Simulation summary

Te2As2Se (R-3m) | r2SCAN+D3(BJ) | conduction-band effective mass 0.10 m0
cubic FePd$_{7}$ intermetallic (Fm-3m), neutral $\mathrm{v_{Pd}}$ (next to 12 Pd), iron-rich, 32 atoms/cell | r2SCAN+rVV10 | energy of formation 1.49 eV